[DFT-r2SCAN] MnB in Cmcm, No. 63, evaluated at temperature T = 600 K: median free path (heat carriers) = 55 nm, median speed (heat carriers) = 4.7 km/s, median lifetime (heat carriers) = 11 ps
[DFT-r2SCAN] Y3O3S in R-3, No. 148: formation energy = -3.40 eV/atom
[DFT-r2SCAN] zircon ErVO4, evaluated at temperature T = 300 K: lattice thermal conductivity within one 100 nm grain (a) = 4.9 W/(m K), lattice thermal conductivity within one 100 nm grain (b) = 4.9 W/(m K), lattice thermal conductivity within one 100 nm grain (c) = 6.4 W/(m K)
[r²SCAN+SOC] Rb3(CO3)F in R-3c, No. 167, free holes (remark: The holes are so heavy that they may hop rather than move in bands, which the calculation assumes): Seebeck coefficient at 600 K (doping 1e+18 per cm³) = 769 μV/K, Seebeck coefficient at 600 K (doping 1e+19 per cm³) = 571 μV/K, Seebeck coefficient at 600 K (doping 1e+20 per cm³) = 372 μV/K, Seebeck coefficient at 600 K (doping 1e+21 per cm³) = 170 μV/K
[DFT-r2SCAN] ordered Hf0.25Zr0.75C in Pm-3m, No. 221: strongest Raman line efficiency = 0 ×10⁻⁹ per cm per sr, total Raman efficiency = 0 ×10⁻⁹ per cm per sr
[r²SCAN+SOC] ordered Mg0.25Zn0.75Te in I-42m, No. 121: undoped conductivity over relaxation time (900 K) = 6.7e-05 ×10¹⁸ per Ω m s
[DFT-r2SCAN] Ba2ZrSnO6 in Fm-3m, No. 225: static dielectric constant = 24.3
[DFT-r2SCAN] Lu6WO12 in R-3, No. 148, evaluated at temperature T = 600 K: lattice thermal conductivity = 2.2 W/(m K), isotopically pure lattice thermal conductivity = 2.2 W/(m K), lattice thermal conductivity in 100 nm grains = 1.9 W/(m K), lattice thermal diffusivity = 0.74 mm²/s, isochoric heat capacity = 3.03 MJ/(m³ K), heat capacity weighted anharmonic linewidth percent of frequency = 5.6